rhombohedral RuTlF6 (R-3), Pb substitutional on Ru (PbRu), 1-in-4 replacement by DFT (LDA) -> net μ_spin per cell 8 μ_B, maximum site-projected spin moment 1.811 μ_B
tetragonal TiNbSi2As2 (P4mm), neutral Nb antisite on the Ti site (NbTi), 24-atom supercell, elemental reference states by DFT-HSE06 (remark: doubtful: it includes the strain energy of another functional's geometry) -> formation energy -0.09 eV
Ta8Au (I4/mmm), (001) surface, 3.4 Å film by EAM (force field) -> surface formation energy 2.26 J/m^2
trigonal Sc2Hf3N4(10-10) (P-3m1), 8.3 Å thick by DFT-HSE06 -> DOS near EF (about ±0.2 eV) 0.284 states/eV per atom
triclinic MnBiVO5 (P-1), Mo substitutional on vanadium (Mo_{V}), 1-in-4 replacement by DFT-r2SCAN -> net μ_spin per cell 1 μ_B, maximum site-projected spin moment 4.287 μ_B
InGa3AsSb3 (R3m), (11-20) surface, 6.5 Å film by DFT-r2SCAN -> IP 4.94 eV
TiPt2SSe5 (P3m1), I substituting for S, 1 in 4 by r2SCAN+D3(BJ) -> a-axis lattice constant 3.654 Å, lattice constant c 16.92 Å, mean dopant–neighbour distance over the 3 closest atoms 2.733 Å, change in cell volume per atom 2.361 %
orthorhombic Zr3Hf2TiPd6 (Cmmm) by DFT-HSE06 -> DOS near EF (about ±0.4 eV) 0.681 states/eV per atom, enthalpy of mixing ΔH_mix from the P4/mmm end members ZrTiPd2 and ZrHfPd2 -0.198 meV atom⁻¹